Computed values

crystal  symmetry  case  functional  remark  result  experiment
In$_2$Al$_4$N$_3$P$_3$  Cm  selenium at the phosphorus position (Se$_{P}$) (next to 2 Al and 2 In), 8.33% Se-doped  PBEsol  -  DOS near E$_F$ (about ±0.4 eV) 0.122 states/eV per atom  -
InAl3As2Sb2  R3m  -  PBEsol  -  min. optical phonon freq. at Γ (imag. as negative) 38.72 cm⁻¹  -
intermetallic YAgAl(11-20) surface  P-6m2  d$_{slab}$ = 9.1 Å  r2SCAN+D3(BJ)-ATM  doubtful: the cells may differ in a second way, such as a distortion that only some of them made, so their differences needn't come from the stated change  surface energy 1.6 J m⁻²  -
lanthanum sesquioxide (La$_2$O$_3$)  R-3  yttrium at the lanthanum position (Y$_{La}$) (site 2 of 3), sublattice concentration 1/12  HSE12s  -  calculated largest energy gap near the Fermi level 5.193 eV; calculated HOMO-LUMO gap 5.193 eV  undoped La2O3 (P-3m1): band gap 6.0 eV
CaCuSb  P63/mmc  Sr substituting for Ca, 1 in 8  PBEsol  -  substitutional energy 0.0 eV  -
LaCu$_2$Bi$_2$S$_2$O$_4$  C2/m  -  rVV10  doubtful: it relaxed to a cell whose proportions differ from the given one's by over 8%  DOS near E$_F$ (about ±0.4 eV) 0.398 states/eV per atom  -
NbSnS$_2$Se$_2$  P-3m1  neutral sulfur on the selenium site (S$_{Se}$), supercell of 24 atoms  MS1  -  DOS near E$_F$ (about ±0.4 eV) 0.294 states/eV per atom  -
D019 titanium trialuminide  -  -  optB88-vdW  -  DOS near E$_F$ (about ±0.4 eV) 0.568 states/eV per atom  -
PtNb$_2$Te$_6$ (platinum niobium telluride)  C2/m  molybdenum at the niobium position (Mo$_{Nb}$), sublattice concentration 1/10  MACE-MPA-0 (machine-learned potential)  doubtful: it includes the strain energy of another functional's geometry  substitutional energy 1.0 eV  -
intermetallic MgRh$_2$Pt  P4/mmm  calcium at the magnesium position (Ca$_{Mg}$), sublattice concentration 1/8  mBEEF  doubtful: it includes the strain energy of another functional's geometry  substitutional energy 1.1 eV  -
Sr2Cu  I4/mcm  (101) surface, 12.9 Å film  r2SCAN  -  work function φ 2.5 eV  -
intermetallic CaFe$_4$Al$_8$  C2/m  neutral nitrogen interstitial defect (N$_{i}$), supercell of 26 atoms  PBEsol+DMFT  -  largest paramagnetic-state d-shell local moment at long times 1.026 μ_B; max. instantaneous d moment 1.925 μ_B  -
CoCuCrS4  P222  -  HSE06  doubtful: it includes the strain energy of another functional's geometry  heat of formation -0.4 eV/atom  -
Sc$_4$Ga$_3$Si (scandium gallium silicide)  Pmm2  antimony at the silicon position (Sb$_{Si}$), sublattice concentration 1/4  r2SCAN  -  lattice parameter a 3.829 Å; b-axis length 4.066 Å; length of lattice vector c 10.16 Å; average of the 9 shortest interatomic distances from the doping site 2.915 Å; relative change in volume per atom 1.641 %  -
KHO(010) surface  P2$_1$/c  d$_{slab}$ = 7.9 Å  optB88-vdW  -  conduction band minimum below the vacuum level 0.6 eV  -
Li$_2$ZrCoCu$_2$Al$_3$  Amm2  -  PET-OMat-S (machine-learned potential)  -  bulk modulus 83 GPa  -
wolframite-type InVO4  P2/c  Zn substituting for V, 1 in 4  r2SCAN  -  calculated largest energy gap near the Fermi level 1.137 eV; calculated HOMO-LUMO gap 0.220 eV  -
intermetallic FePt$_2$Ni$_6$  C2/m  -  HSE06  doubtful: it includes the strain energy of another functional's geometry  heat of formation -0.2 eV/atom  -
Fe$_6$ZrGe$_4$ (iron zirconium germanide)  R-3m  (0001) surface plane, d$_{slab}$ = 19.7 Å  r2SCAN+rVV10  not the ground state  surface energy 1.8 J m⁻²  -
ordered Zr$_{0.5}$Ti$_{0.5}$Te$_2$  P2/m  neutral tellurium on the titanium site (Te$_{Ti}$), 24-atom supercell, referenced to the pure elements  optB88-vdW  doubtful: it includes the strain energy of another functional's geometry  defect formation energy 3.1 eV  -
intermetallic MoCo$_2$(10-10) surface  P6$_3$/mmc  d$_{slab}$ = 4.0 Å  PBEsol+DMFT  -  calculated bandgap energy 0.0 eV  -
copper germanium sulphide (Cu$_2$GeS$_3$)  Cmc2$_1$  (010) surface plane, d$_{slab}$ = 9.6 Å  HISS  doubtful: it includes the strain energy of another functional's geometry  surface energy 0.4 J m⁻²  -
intermetallic BaCo$_2$Ga$_9$  P6/mmm  neutral missing gallium atom (v$_{Ga}$) (2-fold site), supercell of 24 atoms  SG4  -  DOS near E$_F$ (about ±0.4 eV) 0.427 states/eV per atom  -
Cs4RhO4  I4/m  N substituting for O, 1 in 16  HISS  not the ground state  calculated largest energy gap near the Fermi level 2.552 eV; calculated HOMO-LUMO gap 2.552 eV; net spin magnetic moment per cell 9 μ_B; largest atomic spin magnetic moment 1.648 μ_B  -